DFT results

Na2InGaTe4 [I-4] / r²SCAN+rVV10 / volume: 35.0 A^3/atom